Crystal & Symmetry & System & Method & Result \\
\hline
Li$_4$AsI & I4$_1$/amd & no spin & r²SCAN & atomic volume 21.4 Å^3/atom \\
V$_2$AlB$_2$ & Cmmm & - & r²SCAN & D$_{calc}$ 4.88 g/cm³; cohesive energy per atom 5.72 eV/atom; D(E$_F$) 0.30 per eV per atom \\
Cs$_3$Co$_2$Fe$_3$O$_{10}$ & C2 & - & r²SCAN+U & D$_{calc}$ 3.97 g/cm³ \\
K$_5$IO$_6$ & C2/m & - & r²SCAN & D$_{calc}$ 3.37 g/cm³; decomposition energy (negative if stable) -101 meV/atom; cohesive energy per atom 3.25 eV/atom \\